Calculated properties

## a regular Si-Si bond with added 2 H near the interface of SiO2 on Si0.5Ge0.5(001) strained to Si, 1.6 Å into the Si0.5Ge0.5 from interface 1
HISS results
remark: one site in one model; includes a wider rearrangement of the stack; its depth differs with its charge; not checked against measurements
energy of reaction for passivation, with the atomic chemical potential fixed by H2 molecules and E_F at the centre of the Si0.5Ge0.5 band gap (negative if energy is released): 0.01 eV

## the aqueous cleavage of the Ge-O bond of GeH2(GeH3)-OH (a cluster model of germanium) by F⁻, 3 further explicit waters, etchant at 1 mol/L, associative path
r2SCAN-D4/SMD//B3LYP-D4 results
remark: this method missed its lab check; no saddle was found, so a constrained structure stands in for it; in ωB97M-V/SMD it lies below a neighboring minimum, so is no barrier from that side
free energy of the second transition state (Ge–O bond breaking) relative to the isolated reactants at 25 °C: 76.2 kJ/mol

## non-crystalline Ga-Zn oxide of metal composition Ga:Zn = 1:1, Zn atom (bonded to 4 O; 3.41 Å from the defect) at an O vacancy holding two H (charge +2; as one H on metal and a hydroxyl; the missing O was bonded to 2 Ga and 1 Zn; nearest metals Ga at 1.7 Å, Ga at 1.9 Å, Zn at 2.3 Å, Zn at 2.7 Å and Ga at 3.4 Å)
HSE06 on r2SCAN geometries results
remark: such values missed their lab check; a learned potential made the glass
C_Q(⁶⁷Zn): -30.2 MHz

## isolated Co adatom on Cu(111) covered with 0.25 ML of O
DFT-PBEsol results
remark: the same calculation in r2SCAN+rVV10 missed its lab check on metal adatoms; the adatom is metastable, as it's lower once it enters or rearranges the surface; the added element's arrangement is assumed
E_ads (vs. isolated atom, negative = bound): -4.950 eV

## dried amorphous SiO2 surface with strained, exposed Si and a free OH density of 1.4 nm⁻², C atom (in C9H24N3Zr; bonded to 3 H and N; C-N 1.44 Å; one of 2 alike) of reacted Zr(NEtMe)4 (split into C9H24N3Zr (on O and Si) and C3H8N (on Si)), areal coverage of 0.69 per square nanometer
r2SCAN ΔSCF on r2SCAN+rVV10 geometries results
remark: not checked against measurements; one small patch, and a learned potential made the glass; the surface is metastable, as it has a lower form; other products may be lower
C 1s core-level binding-energy shift relative to C bonded to 3 H and N in gaseous Zr(NEtMe)4, averaged over 4 such atoms: 0.11 eV
initial-state part of the C 1s shift (relative to C bonded to 3 H and N in gaseous Zr(NEtMe)4, a mean over 4 such atoms): 0.59 eV
final-state (screening) part of the C 1s shift (relative to C bonded to 3 H and N in gaseous Zr(NEtMe)4, a mean over 4 such atoms): -0.48 eV

## GaAlAs2 (space group P-4m2) in which C replaces 1.56% of the As atoms (3.4×10²⁰ cm⁻³), ordered alloy, neutral dopants in a periodic supercell, undoped r2SCAN lattice parameters, without SOC
DFT-r2SCAN results
remark: not checked against measurements
band velocity renormalization v/v_undoped at the Fermi surface (corrected for Brillouin-zone folding): 0.98
Bloch spectral weight of the unfolded band at the Fermi level E_F: 98 %
fraction of the band's weight on carbon at the Fermi surface: 0.9 %
pre-doping band weight on the replaced atom at E_F: 1.2 %

## isolated In(ads) at step B (triangular microfacet) of Pt(111)
transition-state theory on RPBE with PBEsol's prefactor results
remark: the same calculation in r2SCAN+rVV10 missed its lab check on barriers; the program warned about an electronic state; the prefactor is assumed, and may be tenfold off
per-path rate constant for interlayer exchange down the step at 25 °C: 0.018 s⁻¹
per-path rate constant for interlayer exchange down the step at 100 °C: 11 s⁻¹
per-path rate constant for interlayer exchange down the step at 250 °C: 17000 s⁻¹
per-path rate constant for interlayer exchange down the step at 400 °C: 1e+06 s⁻¹

## WC in P-6m2, He diffusing interstitially, along [001], the fastest diffusion direction
r2SCAN + harmonic transition-state theory results
remark: not checked against measurements
base-10 logarithm of the diffusivity D (m²/s) at 100 °C: -22.9
base-10 logarithm of the diffusivity D (m²/s) at 400 °C: -15.5
base-10 logarithm of the diffusivity D (m²/s) at 800 °C: -12.0
effective activation energy of diffusivity, −k_B d(ln D)/d(1/T), at 400 °C: 1.23 eV
log10 of the diffusion pre-exponential factor D_0 (m²/s) at 400 °C: -6.3

## the aqueous conversion of [GeF(H2O)2]⁺ (trigonal pyramidal, singlet) to [GeF(H2O)3]⁺ (seesaw, singlet), balanced by liquid water
ωB97M-V/SMD//B3LYP-D4 with no outer waters results
remark: not checked against measurements
ΔG° at 25 °C: 4.2 kJ/mol

## amorphous 1:3:2 indium-gallium-zinc oxide, Ga atom (bonded to 4 O; 3.79 Å from the defect) at an O vacancy holding one H (charge -1; as H on metal; the missing O was bonded to 2 Ga and 1 Zn; nearest metals Ga at 1.5 Å, Ga at 1.6 Å, Zn at 2.0 Å, Ga at 3.5 Å and Zn at 3.5 Å)
HSE06 on r2SCAN geometries results
remark: such values missed their lab check; a learned potential made the glass; metals trap two of the electrons, and in HSE06 such forms are almost never as stable as charge +1
⁷¹Ga quadrupolar coupling constant C_Q: 25.1 MHz

## a-InGaZnO4 (6.9 OH/nm²), band of the Hf-O stretch of O bonded to Hf and In (mixed with the In-O stretch of O bonded to Hf and In; one mode per cell) at the reacting site after the step O-H* + O-HfCl3* → (O)2HfCl2* + HCl (earlier: HfCl4 binds at O-H and loses Cl as HCl), slab model with a cell area of 1.2 nm²
DFT-PBEsol results
remark: such values missed their lab check in r2SCAN+rVV10; one small patch, and a learned potential made the glass; the product may have lower forms
band position (harmonic approximation): 855 cm-1

## (0001) face of beta-Si3N4 bearing 6.0 fluorine atoms and 6.0 NH per square nanometer, ligand transfer F* + AlCl(CH3)2 → CH3* + AlFCl(CH3), which hands CH3 to a top Si atom (originally bonded to 3 N and 1 F), in-plane supercell area: 1.50 nm2
r2SCAN+rVV10 results
remark: this method missed its lab check on barriers; a higher saddle may lie on the way
activation barrier relative to the adsorbed state: 1.76 eV
energy of the TS referenced to the separated reactants: 0.86 eV
barrier for the reverse step, starting from the adsorbed products: 1.64 eV
overall energy barrier, desorption included (largest energy rise from any state to any later state): 1.76 eV

## Ni-for-Si substitution at one site 0.3 Å below the Si-terminated C49-TiSi2(021) surface, a < c < b axis convention
RPBE on rescaled rev-vdW-DF2 geometries results
remark: the same calculation in rev-vdW-DF2 missed its lab check on pure metals; the real surface would probably be partly covered by its own adatoms
energy change on replacing one Si with Ni (solid Si and ferromagnetic solid Ni reservoirs): 0.15 eV
energy of the impurity at this site relative to the same kind of site 5.1 Å deep (negative means more stable here): 0.03 eV

## amorphous Ga-Zn oxide (Ga:Zn = 5:1), Ga atom (with a share of the trapped electrons; neighbours O at 1.87, 1.88 and 1.93 Å; nearest metal Ga at 2.40 Å; 1.57 Å from the defect) at an O vacancy (charge 0; the missing O was bonded to 3 Ga; nearest metals Ga at 1.4 Å, Ga at 1.6 Å, Ga at 2.6 Å, Ga at 3.3 Å and Ga at 3.3 Å)
HSE06 ΔSCF on r2SCAN geometries results
remark: not checked against measurements; a learned potential made the glass; includes a lasting rearrangement of the glass
Ga 2p chemical shift in binding energy, referenced to the average of all Ga sites in the defect-free film: -0.31 eV

## monoclinic ZrO2 in P2_1/c, substitutional La impurity at the Zr site complexed with a substitutional Si impurity at the Zr site, charge -1, C1 symmetry, local vibrational mode: the 2nd highest of 3, mainly a stretch of O-Si
DFT-r2SCAN results
remark: its lab check passed, but had no case like this
harmonic wavenumber ν̃: 887 cm-1
harmonic wavenumber for ²⁸Si → ³⁰Si isotopic substitution at the Si atom of the defect: 878 cm-1
ω_harm (¹⁶O→¹⁸O, one O at 1.65 Å from defect Si): 868 cm-1

## amorphous 3:1:2 indium-gallium-zinc oxide, O atom (bonded to 1 In, 2 Ga and 1 Zn; 2.39 Å from the defect) at an O vacancy with one H 2.8 Å away (charge -1; as H on metal; the missing O was bonded to 2 In, 1 Ga and 1 Zn; the metals nearest to the vacant site are In at 1.5 Å, In at 2.1 Å, Zn at 2.2 Å, Ga at 2.2 Å and Ga at 3.4 Å)
DFT-r2SCAN results
remark: such values missed their lab check; a learned potential made the glass; metals trap two of the electrons, and in HSE06 such forms are almost never as stable as charge +1; the sign means little, as η is near 1
¹⁷O quadrupole coupling constant (C_Q): 2.52 MHz
electric field gradient asymmetry parameter: 0.94